2H-AlN, C-for-Al substitution, net spin moment: 1 μB for charge -2, 0 μB for charge -3, metastable defect configuration for charge -3 by HSE (remark: it has rearranged away from the named sites; one charge is never the lowest (negative U)) → offset ΔQ of the potential energy curve minima for charge states -2 and -3 6.63 amu^½ Å, maximum atomic displacement between charge states -2 and -3 1.37 Å
α-Al₂O₃ (space group R3̄c, #167), W-for-Al substitution, net magnetization 2 μB (q = +1), 3 μB (q = 0) by HISS (remark: a lower state was found) → offset ΔQ of the potential energy curve minima for charge states +1 and 0 1.01 amu^½ Å, maximum atomic displacement between charge states +1 and 0 0.09 Å
HfZrO₄ (space group Pc, #7), C-for-O substitution paired with H in an interstitial position, 2Hf+1Zr-coordinated O site (mean 2.11 Å), net spin polarization 1 μB in the 0 charge state and 0 μB in the -1 charge state, -1 state taken in its metastable configuration by HISS (remark: one charge is never the lowest (negative U)) → offset ΔQ of the potential energy curve minima for charge states 0 and -1 2.71 amu^½ Å, maximum atomic displacement between charge states 0 and -1 0.37 Å
diamond (C), substitutional Cl atom, net magnetization 1 μB (q = +2), 2 μB (q = +1) by r²SCAN (remark: the spin is unsure) → offset ΔQ of the potential energy curve minima for charge states +2 and +1 1.08 amu^½ Å, maximum atomic displacement between charge states +2 and +1 0.16 Å
alpha-quartz SiO₂, P-for-Si substitution paired with H in an interstitial position, net spin moment: 1 μB for charge -1, 0 μB for charge -2, metastable defect configuration for charge -1 by DD-r²SCAN (remark: one charge is never the lowest (negative U); the pair isn't bound at some charges) → offset ΔQ of the potential energy curve minima for charge states -1 and -2 3.91 amu^½ Å, maximum atomic displacement between charge states -1 and -2 0.36 Å
O atom in an interstitial position near the boundary between monoclinic ZrO₂(001) and amorphous SiO₂, depth of 4.1 Å in amorphous SiO₂ from interface 1, 2 Si neighbor(s) in charge state 0, 2 Si neighbor(s) in charge state -2 by HSE (remark: one site in one model; a metastable level; includes a wider rearrangement of the stack; the defect moves or rebonds away from this site; not converged with the cell's size; its depth differs with its charge; this method missed its lab check; includes rebonding) → total mass-weighted displacement, -1/-2 19.4 amu^½ Å
monoclinic HfO2 (space group P21/c), W on Hf's site next to a vacancy of Hf, net spin 0 μB at charge 0 and 1 μB at charge -1 by HSE (remark: one charge is never the lowest (negative U)) → offset ΔQ of the potential energy curve minima for charge states 0 and -1 5.88 amu^½ Å, maximum atomic displacement between charge states 0 and -1 1.08 Å
α-quartz GeO2 (space group P3121), S on O's site, net spin 1 μB at charge +1 and 0 μB at charge 0 by r²SCAN (remark: the same atoms are lower as another defect) → offset ΔQ of the potential energy curve minima for charge states +1 and 0 2.33 amu^½ Å, maximum atomic displacement between charge states +1 and 0 0.14 Å
an O vacancy near the interface of amorphous Al2O3 on monolayer WSe2, 5.5 Å into the amorphous Al2O3 from interface 2, at a site bonded to 3 Al by HSE06+D3(BJ) (remark: one site in one model; a metastable level; this method missed its lab check; includes rebonding) → total mass-weighted displacement, +1/0 7.3 amu^½ Å
Ge-I, substitutional S atom paired with a substitutional Sn atom, net magnetization 1 μB (q = +1), 0 μB (q = 0) by HSE (remark: it has rearranged away from the named sites) → offset ΔQ of the potential energy curve minima for charge states +1 and 0 8.61 amu^½ Å, maximum atomic displacement between charge states +1 and 0 1.17 Å
hexagonal La2O3 (space group P-3m1), C on O's site, net spin 0 μB at charge +4 and 1 μB at charge +3, in a metastable form at charge +3 by DD-r²SCAN (remark: it has rearranged away from the named sites; one charge is never the lowest (negative U)) → offset ΔQ of the potential energy curve minima for charge states +4 and +3 3.39 amu^½ Å, maximum atomic displacement between charge states +4 and +3 0.14 Å
zinc-blende InP (space group F-43m), Mo on In's site, net spin 2 μB at charge +1 and 1 μB at charge 0 by HISS → offset ΔQ of the potential energy curve minima for charge states +1 and 0 1.40 amu^½ Å, maximum atomic displacement between charge states +1 and 0 0.04 Å
beta-Si₃N₄, Ta in an interstitial position, net spin moment: 1 μB for charge 0, 0 μB for charge -1, metastable defect configuration for charge -1 by r²SCAN (remark: one charge is never the lowest (negative U)) → offset ΔQ of the potential energy curve minima for charge states 0 and -1 0.75 amu^½ Å, maximum atomic displacement between charge states 0 and -1 0.05 Å
rhombohedral perovskite LaAlO₃, Al monovacancy, net magnetization 1 μB (q = 0), 0 μB (q = -1) by HSE (remark: the same atoms are lower as another defect; one charge is never the lowest (negative U)) → offset ΔQ of the potential energy curve minima for charge states 0 and -1 4.46 amu^½ Å, maximum atomic displacement between charge states 0 and -1 0.51 Å
beta-Ga₂O₃ (space group C2/m, #12), Zr-for-Ga substitution paired with a Ga monovacancy, at Ga sites with 4 O neighbors (average 1.84 Å) and 4 O neighbors (average 1.84 Å), spin moment 2 μB in the +2 charge state and 1 μB in the +1 charge state by HISS (remark: the same atoms are lower as another defect; one charge is never the lowest (negative U); the pair isn't bound at some charges) → offset ΔQ of the potential energy curve minima for charge states +2 and +1 6.86 amu^½ Å, maximum atomic displacement between charge states +2 and +1 0.67 Å
vacant oxygen site near the boundary between amorphous SiO₂ and the (2̄01) face of β-phase Ga₂O₃, layer: amorphous SiO₂, distance from interface 2: 5.8 Å, bonded atoms: 2 Si by HSE (remark: one site in one model; not converged with the cell's size; this method missed its lab check; includes rebonding) → total mass-weighted displacement, +2/0 36.1 amu^½ Å
4H-SiC, N-for-C substitution paired with a C monovacancy, h and k C sites, moment 0 μB for q = +1 and 1 μB for q = 0, metastable structure for q = 0 by r²SCAN → offset ΔQ of the potential energy curve minima for charge states +1 and 0 2.40 amu^½ Å, maximum atomic displacement between charge states +1 and 0 0.30 Å
BN (space group F4̄3m, #216), Mn-for-B substitution, net magnetization 4 μB (q = 0), 5 μB (q = -1) by r²SCAN → offset ΔQ of the potential energy curve minima for charge states 0 and -1 0.61 amu^½ Å, maximum atomic displacement between charge states 0 and -1 0.06 Å
zinc-blende GaP (space group F-43m), Rh on Ga's site, net spin 0 μB at charge +2 and 1 μB at charge +1 by r²SCAN (remark: one charge would lose its carrier to a band) → offset ΔQ of the potential energy curve minima for charge states +2 and +1 1.92 amu^½ Å, maximum atomic displacement between charge states +2 and +1 0.12 Å
wurtzite GaN (space group P63mc), P on N's site next to a vacancy of N, net spin 0 μB at charge +1 and 1 μB at charge 0, in a metastable form at charge +1 by DD-r²SCAN → offset ΔQ of the potential energy curve minima for charge states +1 and 0 3.06 amu^½ Å, maximum atomic displacement between charge states +1 and 0 0.20 Å
monoclinic ZrO2 (space group P21/c), Au on Zr's site, net spin 1 μB at charge 0 and 0 μB at charge -1 by HSE (remark: one charge is never the lowest (negative U)) → offset ΔQ of the potential energy curve minima for charge states 0 and -1 2.78 amu^½ Å, maximum atomic displacement between charge states 0 and -1 0.22 Å
O interstitial at the a-SiO₂/a-InGaZnO₄ interface, structural model 2, within the a-InGaZnO₄ film, 4.0 Å away from interface no. 2, (2 In, 1 Zn)-coordinated at net charge +2, (2 In, 1 Zn)-coordinated at net charge -2 by HSE (remark: one site in one model; a metastable level; the glass itself may hold the carrier; the defect moves or rebonds away from this site; not converged with the cell's size; its depth differs with its charge; this method missed its lab check; includes rebonding) → total mass-weighted displacement, 0/-1 21.7 amu^½ Å
anatase TiO₂ (space group I4₁/amd, #141), Co-for-Ti substitution, net magnetization 2 μB (q = +1), 1 μB (q = 0) by HSE (remark: the same atoms are lower as another defect) → offset ΔQ of the potential energy curve minima for charge states +1 and 0 2.60 amu^½ Å, maximum atomic displacement between charge states +1 and 0 0.28 Å
an O vacancy near the interface of nitrided SiO2 on 4H-SiC(11-20), 4.6 Å into the amorphous SiO2 from interface 1, at a site bonded to 2 Si by HSE (remark: one site in one model; a metastable level; this method missed its lab check; includes rebonding) → total mass-weighted displacement, +2/+1 11.4 amu^½ Å